SOGGA gives TaAs (P6$_3$/mmc) a theoretical band gap of 0.0 eV.
r²SCAN+SOC predicts that the (11-20) surface of LaPdAuIn (R3m) (7.1 Å film) has a theoretical band gap of 0.0 eV.
HSE06 hybrid DFT predicts that an atomically thin sheet of Cu$_2$CrSe$_4$ (I$\bar{4}$2m) (2 layers) has a theoretical band gap of 0.9 eV.
HSE06 hybrid DFT gives the (100) facet of BaInGa$_2$Ge (C2) (4.8 Å film) a theoretical band gap of 0.0 eV.
DFT-LDA predicts that the (10$\bar{1}$0) facet of TiV$_2$ (P6$_3$/mmc) (8.7 Å film) has a theoretical band gap of 0.0 eV.
HSE06 hybrid DFT gives an atomically thin sheet of MnTa$_2$F$_{12}$ (P$\bar{1}$) (1 layer) a theoretical band gap of 5.5 eV.
HSE06 hybrid DFT predicts that the (110) facet of La$_3$FeC$_3$ (Cmcm) (13.4 Å film) has a theoretical band gap of 0.0 eV.
HSE06 hybrid DFT predicts that the (001) facet of InI$_2$ (Pnna) (5.5 Å film) has a theoretical band gap of 3.2 eV.